Simulation summary

Task: estimate the r²SCAN result for Ga₂SSe₃Tl₂ (space group No. 15).
Answer: high-frequency dielectric constant ε∞ (r2SCAN) 6.99

Q: What does r²SCAN give for SiC (space group Pnnm)?
A: The high-frequency dielectric constant ε∞ (r2SCAN) is 6.56.
Measurements on SiC (phase not stated) find an electronic permittivity of 6.7 (approximate).